Ru2Ni3PtAl6 [Cm]
functional: WC
remark: doubtful: it includes the strain energy of another functional's geometry
energy of mixing from RuNi2Al3 and RuPt2Al3 in the Cmmm structure: 5.435 meV/atom